Calculated properties

We ran r²SCAN+SOC on Al substituting for Si (site 5 of 6) in Ti3VSi8 [C2] (1 in 24) and found that its density of states within about 0.4 eV of the Fermi level is 0.316 states/eV per atom. We ran r²SCAN+D3(BJ) on antimony at the germanium position (next to 2 C and 2 Ge) in tetragonal CGe₄Si [I-4m2, tetragonal] (sublattice concentration 1/20) and found that its density of states within about 0.4 eV of the Fermi level is 0.121 states/eV per atom. We ran r²SCAN on sulfur at the arsenic position in B8 aluminum arsenide (sublattice concentration 1/18) (remark: doubtful) and found that its density of states within about 0.4 eV of the Fermi level is 0.104 states/eV per atom. When silver at the gold position (next to 12 Au) in cubic intermetallic RhAu₇ [Fm-3m, cubic] (sublattice concentration 1/28) is calculated with SOGGA11, the density of states within about 0.4 eV of the Fermi level is 0.597 states/eV per atom. We ran r²SCAN+SOC on the neutral platinum vacancy (5-fold site) in tetragonal strontium platinum gold germanide (Sr₂Pt₃AuGe₄) [P-4m2, tetragonal] (30-atom supercell) and found that its density of states within about 0.4 eV of the Fermi level is 0.416 states/eV per atom. We ran PBEsol on rhombohedral C₅NbSi₄ [R3m, rhombohedral] and found that its density of states within about 0.4 eV of the Fermi level is 0.237 states/eV per atom. We ran LDA on the neutral beryllium vacancy (site 2 of 2) in hexagonal intermetallic Be₂Ru [P6₃/mmc, hexagonal] (36-atom supercell) and found that its density of states within about 0.4 eV of the Fermi level is 0.634 states/eV per atom. We ran r²SCAN+D3(BJ) on S substituting for Te (site 2 of 3) in VPt3Se5Te3 [P3m1] (1 in 9) and found that its density of states within about 0.4 eV of the Fermi level is 0.299 states/eV per atom, its spin polarisation near the Fermi level is 43.07 %, its net spin moment of the cell is 4.575 μB and its largest spin moment on one atom is 1.818 μB. When tungsten at the titanium position in monoclinic intermetallic TiPd₂Au₄ [C2/m, monoclinic] (sublattice concentration 1/4) is calculated with MS-PBEl, the density of states within about 0.4 eV of the Fermi level is 0.438 states/eV per atom. We ran LDA on Mn substituting for Pd (10-fold site) in Pd5S2 [P-1] (1 in 20) (remark: doubtful: the average over energy may be far from the value at the Fermi level itself, and can even change the other way) and found that its density of states within about 0.4 eV of the Fermi level is 0.587 states/eV per atom. When D022 titanium trialuminide [I4/mmm, tetragonal] is calculated with PBEsol, the density of states within about 0.4 eV of the Fermi level is 0.457 states/eV per atom. When cubic intermetallic PtZn₇ [Fm-3m, cubic] is calculated with HSE12s, the density of states within about 0.4 eV of the Fermi level is 0.189 states/eV per atom.